DFT results

Ti2GaC (11-20) surface (space group R-3m, no. 166), 7.6 Å thin film by HSE06 → E_vac − E_F 3.14 eV
MgNiN (space group P4/mmm), (110) surface, 11.0 Å film by PBEsol → magnetization M 0.03 Bohr magnetons per atom
TlNO2 (space group P3121, no. 152) by HSE12s → calculated direct gap E_g,dir 3.513 eV
BiSbTe3 (space group Pmn21, no. 31), nanosheet, 2 layers thick by HISS → calculated bandgap energy 1.19 eV
MgCd3STe3 (11-20) surface (space group P3m1, no. 156), 6.7 Å thin film by LDA (remark: doubtful: it includes the strain energy of another functional's geometry) → γ_surf 0.42 J/m^2
ZrNi4P2 (space group P42/mnm) by rev-vdW-DF2 (remark: doubtful: the average over energy may be far from the value at the Fermi level itself, and can even change the other way) → DOS within ~0.4 eV of E_F 0.709 states/eV per atom
B5P2AsSb2 (space group C2), (100) surface, 3.8 Å film by PBEsol → γ_surf 1.67 J/m^2
Cd2Zn3S2Se3 (space group Imm2) by HSE06 → formation enthalpy -0.84 eV per atom
GaTaO4 (110) surface (space group I41md, no. 109), 11.6 Å thin film by r2SCAN+D3(BJ)-ATM → electron affinity 5.08 eV
L12 UIr3 (111) surface, 9.2 Å thin film by r2SCAN+SOC → E_vac − E_F 4.19 eV
CsMnTe2 (space group P-1, no. 2), neutral tellurium-site vacancy (V_Te) (3-fold site), 32-atom supercell, referenced to the pure elements by PET-OMat-S (machine-learned potential) → formation enthalpy 1.28 eV
wurtz-stannite MgCu2SiSe4, germanium at the silicon position (Ge_Si), 1-in-4 replacement by HSE06 → ΔE_sub 0.54 eV
AgCuAl (space group I4mm), (100) surface, 7.8 Å film by r2SCAN → E_vac − E_F 4.11 eV
D03 Ta3W (space group Fm-3m), (110) surface, 4.6 Å film by optB88-vdW → DOS within ~0.2 eV of E_F 1.381 states/eV per atom
ScBiS2 (space group C2/c, no. 15) by AM05 (remark: doubtful: it includes the strain energy of another functional's geometry) → formation enthalpy -1.29 eV per atom
AgSn (space group I4/m), (100) surface, 15.9 Å film by r2SCAN+D3(BJ)-ATM → γ_surf 0.74 J/m^2